First-principles data

| formula | symmetry | system | functional | remark | result |
|---|---|---|---|---|---|
| CsSmO2 | R-3m | - | DFT-PBEsol | - | net moment 1.25 μB per atom |
| CuTi4Al5 | P4/mmm | +1.5% shear strain between [001] and [110] | DFT (r2SCAN) | - | density of states within about 0.2 eV of the Fermi level 0.653 states/eV per atom; energy relative to the unstrained cell 1.342 meV/atom; shear stress 1.857 GPa |
| Tl2FeFCl3 | Immm, No. 71 | - | CHGNet 0.3.0 (machine-learned potential) | not the ground state | lowest optical phonon at the zone centre (negative if imaginary) -66.57 cm⁻¹ |
| Sc4AgHg2In | R-3m, No. 166 | - | DFT (r2SCAN) | - | volume 21.4 Å³ per atom |
| Ba2Ca2Hg4BiSb3 | Cm, No. 8 | on the lattice of Ba2Ca2Au4BiSb3 | hybrid DFT (HSE06) | - | calculated band gap 0.00 eV |
| MnCr5 | Cmmm, No. 65 | - | DFT-PBEsol | - | density of states within about 0.2 eV of the Fermi level 0.992 states/eV per atom |
| La2Ni3MnPb4 | P-4m2, No. 115 | - | PET-OMat-S (machine-learned potential) | not the ground state | energy of formation -0.20 eV per atom |
| TaS2 | R-3m | +2% uniaxial strain along [0001] | rev-vdW-DF2 | - | density of states within about 0.2 eV of the Fermi level 0.499 states/eV per atom; energy relative to the unstrained cell 0.935 meV/atom; uniaxial stress, positive in tension 0.884 GPa |